r2SCAN+rVV10 predicts that monoclinic KBr2F8 in C2/m has a cell volume per atom of 17.1 Å^3/atom.